Ta₄Se₅S₃ (Cm) by r2SCAN+D3(BJ) => D_calc 7.891 g/cc, mean NN distance 2.513 Å, a-axis length 11.79 Å, b-axis lattice constant 6.818 Å, c-axis length 7.521 Å, β (conventional cell) 122.3 °
NaSn2AsBr2 (P-6m2) by GGA-PBEsol => D_calc 4.974 g/cc, mean NN distance 2.933 Å, a-axis length 4.046 Å, c-axis length 11.66 Å, ⟨d_NN⟩ (Na site, 6-fold coordination) 2.972 Å